Computed values

aluminum-doped silicon (1×10¹⁵ dopant atoms/cm³) subjected to +0.33% strain | VASP (r2SCAN) | binding energy 41.0 meV | rms radius 2.64 nm | freeze-out temperature 77.1 K